Simulation summary

With r²SCAN+rVV10, we obtain for I41md TaAs(103) on C2/m Sb2AsS2(20-1) a d_min (film–substrate) of 2.98 Å and an interface dipole of 0.45 eV.
Calculations on P-4m2 Ga2AsP(100) [zincblende (110)] on P-4m2 AlGaAs2(100) [zincblende (110)] with r²SCAN+rVV10 with dielectric-dependent hybrid r²SCAN band edges (remark: not checked against measurements) yield a VBO (Ga2AsP relative to AlGaAs2) of 0.09 eV and a CBO (Ga2AsP relative to AlGaAs2) of 0.08 eV.
With dielectric-dependent PBE0, we obtain for the a-Zn0.6Ti0.4O1.4/4H-SiC heterojunction (remark: a learned potential made the glass) a computed E_g of the dielectric of 4.801 eV.
Calculations on Fm-3m Mg2Ge(110) deposited on R3c ZnSnO3(11-20) with r²SCAN+rVV10 with HSE06 band edges yield a VBO (Mg2Ge relative to ZnSnO3) of 3.58 eV and a CBO (Mg2Ge relative to ZnSnO3) of 0.85 eV.
With r²SCAN with hybrid band edges, we obtain for amorphous Zn0.6Sc0.4O1.2 on GaN (remark: a learned potential made the glass; this method failed a lab check: barrier for electrons) a conduction-band offset ΔE_c (Zn0.6Sc0.4O1.2 relative to GaN) of 0.457 eV.
Calculations on PtSi(210) covered by Cu(001) with r²SCAN+rVV10 yield an interfacial work of separation of 2.85 J/m2, an adhesion work (no more than twice the surface energy of the metal) of 2.85 J/m2, an equilibrium contact angle of 66 deg and an interface distance d_int of 1.51 Å.
Calculations on Pm-3m ScPd3(110) on P-4m2 InGaP2(100) [zincblende (110)] with r²SCAN+rVV10 with HSE06 band edges (remark: this method failed a lab check: a barrier's change between two metals on one substrate) yield a Schottky barrier to the conduction band of 0.97 eV and a Schottky barrier to the valence band of 0.81 eV.
Calculations on Pnma Ni2Ge(100)/P2_1/m ZrSe3(001) with r²SCAN+rVV10 yield a d_min (film–substrate) of 2.28 Å and an interface dipole of -0.13 eV.
Calculations on ZnO(10−10) covered by Cr(110) with r²SCAN+rVV10 with HSE06 band edges yield a Schottky barrier to the conduction band of -0.21 eV.
Calculations on crystalline Ti3Mo on top of a-HfO2, with 4.5 O/nm² at the interface with r2SCAN (remark: a learned potential made the glass) yield a separated-electrode WF of 4.253 eV and a work per unit area to separate the interface without relaxation of 3.219 J/m2.
With r²SCAN with HSE06 band edges, we obtain for NbPt2/ZnO(000-1) (remark: this method failed its lab check) a Schottky barrier to the conduction band of 0.55 eV and a Schottky barrier to the valence band of 1.94 eV.
With r²SCAN+rVV10, we obtain for P2_1 HfZrO4(001)/Im-3m Ta(100) (remark: this method missed its lab check) a film material's bulk static relative permittivity normal to the interface of 19.9 and a surface-normal component of the film material's bulk electronic dielectric tensor of 4.82.
Calculations on Pnna BiNbO4(010)/F-43m AlP(110) with r²SCAN+rVV10 yield an interfacial work of separation of 0.90 J/m2, a d_min (film–substrate) of 1.77 Å and an interface dipole of -2.08 eV.
With r²SCAN+rVV10, we obtain for Cmc21 Si2N2O(110) on I4/mmm Ca2ZnN2(001) an interfacial work of separation of 2.84 J/m2, a d_min (film–substrate) of 1.76 Å and an interface dipole of 3.73 eV.
Calculations on Er/Cd2SeTe(110) with r2SCAN yield an interfacial energy per unit area (γ_int) of -2.83 J/m2.
Calculations on Fm-3m ZrO2(110) (distorted by relaxation)/P4_2/mnm IrO2(100) with r²SCAN+rVV10 (remark: it rests on a soft mode; an idealized interface; this method failed its lab check) yield an inverse interfacial capacitance density including ionic relaxation of 1.1 m²/F and an additional equivalent oxide thickness (EOT) including ionic relaxation of 0.4 Å.
Calculations on SnO2(110) covered by TiAl(101) with r²SCAN+rVV10 (remark: this method failed its lab check) yield an interfacial work of separation of 2.72 J/m2, an adhesion work (no more than twice the surface energy of the metal) of 2.72 J/m2 and an equilibrium contact angle of 71 deg.
With r2SCAN, we obtain for CrB/InP(100) an interfacial energy per unit area (γ_int) of 1.64 J/m2.
Calculations on P-3m1 Sb2Te(0001) on Fm-3m Cu(111) with r²SCAN+rVV10 yield an interfacial work of separation of 1.39 J/m2, a d_min (film–substrate) of 2.67 Å and a contact potential difference V_CPD of -0.51 eV.
With r2SCAN, we obtain for ScSn2/β-Ga2O3(001) an interfacial energy per unit area (γ_int) of -2.25 J/m2.
Calculations on bilayer TiNI with r²SCAN+rVV10 yield a work of adhesion of 0.275 J/m2, an interlayer sliding stiffness of 16.2 GPa/nm and a z_min(upper-layer nuclei) − z_max(lower-layer nuclei) of 3.253 Å.
Calculations on P6_3/mcm Hf5Si3(10-10) on F-43m ZnSe(110) with r²SCAN+rVV10 with HSE06 band edges (remark: this method failed a lab check: a barrier's change between two metals on one substrate) yield a Schottky barrier to the conduction band of 0.45 eV and a Schottky barrier to the valence band of 1.89 eV.
With r2SCAN, we obtain for Si(111)/NiSi2(111) heterointerface of type B with P atoms occupying Si sites (0.49×10¹⁴ per cm²) (remark: an idealized interface; this method failed its lab check) a ΔE_seg (bulk Si → interface) of -0.45 eV, an impurity segregation energy (interface minus bulk NiSi2) of -1.04 eV and an n-SBH shift relative to the undoped interface of -0.13 eV.
With r2SCAN, we obtain for V3Rh/Cd2SeTe(001) an interfacial energy per unit area (γ_int) of 1.18 J/m2.